Simulation summary

Formula; Method; net change in energy since the start [eV]
Si: the Si(001) surface with 1 Ge, 1 O, 1 Si and 3 H added, structure 0f98ff; PBEsol; -0.39